Calculated properties

We ran HSE06 on Ti2HfRh3 (P4/mmm, #123) (lattice parameters set to Ti2NbRh3 values) and found that its electronic DOS in a window of about ±0.2 eV centered on the Fermi energy is 0.676 states/eV per atom.
When TiNi2P2 (I4/mmm, #139) is calculated with SCAN, the electronic DOS in a window of about ±0.2 eV centered on the Fermi energy is 0.340 states/eV per atom.
We ran PBEsol on L21 TiPd2Sn and found that its electronic DOS in a window of about ±0.2 eV centered on the Fermi energy is 0.620 states/eV per atom and its ⟨vF⟩ is 3.391 10⁵ m/s.
When Y4NS3 (I4/mmm, #139) is calculated with r2SCAN, the electronic DOS in a window of about ±0.2 eV centered on the Fermi energy is 0.354 states/eV per atom.